{"formula": "Mg-substituted SiGe (F-43m, 3.12% Mg occupancy on the Ge site, 7.3×10²⁰ cm⁻³)", "case": "ordered alloy, periodically repeated neutral dopants, lattice constants fixed at the undoped r2SCAN values, no SOC", "xc": "HSE06 on r2SCAN geometries", "remark": "not checked against measurements; unreliable, as the coarse k-mesh may polarize the carriers falsely; its carriers are neither clearly free nor bound", "CBM spin splitting (minority − majority) [eV]": 0.017}
{"formula": "ZnSe (F-43m) with Sb on 6.25% of the Se sites (1.4×10²¹ cm⁻³)", "case": "periodic array of neutral dopants, at the undoped r2SCAN lattice, no spin-orbit coupling", "xc": "HSE06 on r2SCAN geometries", "remark": "not checked against measurements; unreliable, as the coarse k-mesh may polarize the carriers falsely; its carriers are neither clearly free nor bound", "CBM spin splitting (minority − majority) [eV]": 0.010}